According to DFT (PBEsol), BaSeCl (space group C2/m, no. 12) has a computed smallest direct gap of 1.903 eV.